DFT results

ZrPd6Ga in Amm2 by HISS (remark: doubtful: it includes the strain energy of another functional's geometry) => energy relative to the ordered P4/mmm structure 17.90 meV per atom
Hf6NiGa2 in P-62m by LDA (remark: doubtful: it includes the strain energy of another functional's geometry) => ΔHf -0.40 eV/atom
Mn2IrNi3Ga2 in P-4m2 by rev-vdW-DF2 => electronic DOS in a window of about ±0.2 eV centered on the Fermi energy 0.547 states/eV per atom, DOS spin polarization near EF -12.73 %, maximum spin magnetic moment on a single atom 3.289 μ_B
Rh5Cu2 in Immm, on the lattice of Co5Cu2 by HSEsol => electronic DOS in a window of about ±0.2 eV centered on the Fermi energy 0.673 states/eV per atom
magnesium dibromide in Fm-3m by r²SCAN (remark: doubtful: the cell is unstable against strain in DFT) => c11 123.2 GPa, c12 2.70 GPa, c44 -18.03 GPa
C10H2I2O2S2 in P2_1/c by HSE12 => electron effective mass 2.73 mₑ
ZrSeTe in P3m1, +2.4% biaxial strain in the (0001) plane by HSE06 => calculated band gap Eg 0.00 eV
InSc2Ni in P4/mmm by BEEF-vdW => ΔHf -0.47 eV/atom
NaTaO2 in P6_3/mmc by AM05 => cell volume per atom 10.8 Å³/atom
CsCrTe2 in R3m, -1% biaxial strain in the (0001) plane by r²SCAN => cell volume per atom 32.5 Å³/atom
ZrScZn4 in P6_3mc, on the lattice of ScAgZn4 by HSE06 => electronic DOS in a window of about ±0.4 eV centered on the Fermi energy 0.730 states/eV per atom
Zr2PtNiGe2 in R3m by MACE-MPA-0 (machine-learned potential) => isotropic shear modulus μ (Hill approximation) 61.22 GPa, Young's modulus (Voigt–Reuss–Hill average) 163.0 GPa, c11 242.2 GPa, c12 122.8 GPa, c13 112.5 GPa, c33 271.1 GPa
Sr4Ti3O10 in I4/mmm, +3% shear strain between [110] and [001] by rigid-ion Morse (force field) => energy relative to the unstrained structure 2.623 meV per atom, shear stress 2.203 GPa
rocksalt sodium fluoride in Fm-3m, +1.6% biaxial strain in the (001) plane by GW (G0W0@LDA) => calculated lowest direct bandgap 10.94 eV [measured: unstrained NaF (NaCl structure, Fm-3m): band gap 11.6 eV]
BaWO4 in Cmcm by r²SCAN (remark: doubtful: two programs disagree under PBEsol) => relative energy vs. the I41/a polymorph 93.00 meV per atom
Ti2TaMoNi2 in P4mm by EAM (force field) (remark: doubtful: it relaxed to a cell whose proportions differ from the given one's by over 8%) => softest optical mode frequency at q = 0 (negative if unstable) 97.10 cm^-1